First-principles data

compound; symmetry; functional; result
NbVN2; P-6; DFT-LDA; average DOS within approximately ±0.4 eV of the Fermi level 0.184 states/eV per atom
MgCdHgSe3; P3m1; HSE06@PBE; calculated bandgap energy 1.0 eV